First-principles data

Sr2GeO4 in P2_1/m / r2SCAN meta-GGA / smallest separation between any strontium atom and another atom: 2.466 Å